crystal & system & method & remark & result \\
\hline
aqueous-phase reaction between H₂O₂ and Ge(OH)₂(SiH₃)₂ forming Ge(OH)₂(OOH)(SiH₃) and SiH₄ & 1 M in pure H2O, no dissociation, no explicit solvent waters & ωB97M-V/C-PCM//B3LYP-D4 & checked against only a few measurements & Gibbs energy of reaction at 25 °C -33.3 kJ/mol \\
gas-phase oxidative addition of NH₃ to Pt(CH₂CHCH₂)₂ to form PtH(CH₂CHCH₂)₂(NH₂) & - & ωB97X-D3(BJ) & - & reaction entropy at 298 K and 1 bar -145.9 J/(mol K); zero-point contribution to the reaction enthalpy 5.7 kJ/mol \\
ZnO in the B4 (wurtzite) structure & (0001)-oriented film at +3% epitaxial strain, biaxial, uniform switching through the hexagonal layered (h-BN-type) phase & HSE06 on r2SCAN+rVV10 geometries & - & theoretical band gap (at the transition state) 2.86 eV \\
a-InGaO (In:Ga = 1:1) & O atom (neighbours In at 2.09 Å (which has 6 O), In at 2.11 Å (6 O), In at 2.24 Å (5 O), In at 2.26 Å (6 O); 3.19 Å from the defect) at an O vacancy (charge +2; the missing O was bonded to 1 In and 2 Ga; nearest metals Ga at 1.9 Å, In at 2.5 Å, Ga at 2.7 Å, In at 3.4 Å and Ga at 3.5 Å) & r²SCAN & such values missed their lab check; a learned potential made the glass; includes a lasting rearrangement of the glass; the sign means little, as η is near 1 & quadrupole coupling C_Q of ¹⁷O 2.96 MHz; field-gradient asymmetry η 0.94 \\
the gas-phase dissociative ionization e⁻ + AlH3(NH3) → AlH2(NH3)⁺ + H + 2 e⁻ & - & B2GP-PLYP-D3(BJ)//ωB97X-D3(BJ) & not checked against measurements & thermochemical threshold energy at 0 K 9.13 eV \\
hydroxylated TiO₂ (anatase) (001), 4.7 terminal OH/nm^2 & reaction O-H* + ZnEt2 → O-ZnEt* + C2H6 (first ligand exchange), periodic surface cell, 1.28 nm² & rev-vdW-DF2//r2SCAN+rVV10 & r2SCAN+rVV10 missed its lab check on barriers & activation barrier (from the adsorbed state) 0.32 eV; transition-state energy (relative to the separated reactants) -0.18 eV; reverse barrier (from the adsorbed products) 1.61 eV; overall barrier (largest rise from any state to a later one, desorption included) 0.32 eV \\
otherwise bare Si(001)-(2×1) & reaction H* + H* → H2(g) (recombinative desorption) at neighbouring atoms of two dimers in one row (Si-H and Ge-H), periodic surface cell, 2.36 nm² & r2SCAN+rVV10 & not checked against measurements; the reference surface relaxed to a lower form & reaction energy (to the separated products) 1.52 eV; reaction energy (to the adsorbed products, before desorption) 1.46 eV; desorption energy of the gaseous product 0.06 eV \\
gas-phase reaction Hf(MeCp)2(CH3)2 + cyclo[CH2SiH2CH2SiH2] → Hf(CH2SiH2CH2SiH2CH3)(MeCp)2(CH3) & second reactant: a molecular model of a carbosilane ring of two Si; surface modeled: a low-k organosilicate & transition-state theory with Eckart tunneling on PBE0-D3(BJ)//ωB97X-D3(BJ) & not checked against measurements; another of the model's groups binds in the highest saddle, which may lie too low & log10 of the rate constant in cm³ molecule⁻¹ s⁻¹ (100 °C, high-pressure limit) -38.4; log10 of the rate constant in cm³ molecule⁻¹ s⁻¹ (200 °C, high-pressure limit) -34.0; log10 of the rate constant in cm³ molecule⁻¹ s⁻¹ (300 °C, high-pressure limit) -31.1; log10 of the rate constant in cm³ molecule⁻¹ s⁻¹ (400 °C, high-pressure limit) -29.1 \\
post-reaction complex for the gas-phase ligand metathesis RhCl₃ + AlH₃ → RhHCl₂ + AlH₂Cl & spin-zero state & PW6B95-D3(BJ)//ωB97X-D3(BJ) & not checked against measurements; a ground state's spin is unsure & enthalpy at 298 K relative to the separated reactants -453.6 kJ/mol \\
SH substituting for N in freestanding monolayer h-BN & - & rev-vdW-DF2 & not checked against measurements & formation energy when neutral (from α-S, H2 gas and N2 gas) 3.27 eV \\
aminated (001)-oriented monoclinic HfO₂ with surface densities of 3.8 nm⁻² for bridging NH₂ and 3.8 nm⁻² for bridging OH & surface O atom (bonded to H and 2 Hf; donating an H bond to O; 0.9 Å below the surface's top heavy atom; one of 4 alike) & r2SCAN+rVV10 & the surface is metastable, as it has a lower form & bond length O-H 0.99 Å; shortest bond length O-Hf 2.14 Å; longest bond length O-Hf 2.17 Å; hydrogen-bond length from H to its acceptor (donated to O) 1.71 Å \\
the gas-phase reaction Al(CH3CH(CH3)O)(N(CH3)2)2 → Al(N(CH3)2)2 + CH3CH(CH3)O & - & PBE0-D3(BJ) & not checked against measurements & reaction enthalpy at 298 K 457.6 kJ/mol; reaction entropy at 298 K and 1 bar 187 J/(mol K) \\
reaction MoCp(CO)2(NO)* + O* → MoCp(CO)(NO)* + CO2* on Mo(321) & - & rev-vdW-DF2 & this method puts whole depositions too far uphill & reaction energy (each species adsorbed separately) 0.98 eV \\
methylated a-SiO₂ (SiOCH model) with 2.8 Si-CH₃ and 1.4 OH per nm² & reaction Ru(tmm)(CO)3 → Ru(tmm)(CO)2* + CO (Ru(tmm)(CO)3 = tricarbonyl(trimethylenemethane)ruthenium) at a full inhibitor layer of HCOOH (bound by HCOOH + OH* → CHO2* + H2O; 1.4 per nm²), less one molecule per cell,, simulation cell cross-section 1.45 nm² & ωB97M-V//r2SCAN+rVV10 & not checked against measurements; one patch of a glass that a learned potential made; the slab may have a lower form & reaction energy (from the separated reactants to the adsorbed products) 0.60 eV; reaction energy (from the separated reactants to the separated products) 0.85 eV \\
the reaction AlFI3* → AlFI2* + I* on Al-terminated Al3Ti(110) & - & rev-vdW-DF2 & - & Al-I distance in the transition state (breaking bond) 2.73 Å; magnitude of the transition state's imaginary frequency (rigid slab) 58 cm-1; net Bader charge on the adsorbate in the transition state -0.97 e; zero-point correction to the forward barrier -0.02 eV \\
c-C(C)CHCHCHCH/Ru(0001) & - & rev-vdW-DF2 & - & shortest bond from adsorbate C to surface Ru 2.02 Å; longest C-C bond length within the adsorbate 1.50 Å \\